{"formula": "Mo2SiB2", "sg": "Cmcm", "xc": "r²SCAN", "magnetic moment [μB/atom]": 0.0}
{"formula": "BaGaH4", "sg": "C2/m", "xc": "HSE", "calculated minimum direct band gap [eV]": 3.52, "theoretical density [g cm⁻³]": 3.82, "energy relative to the most stable decomposition products [meV per atom]": 14}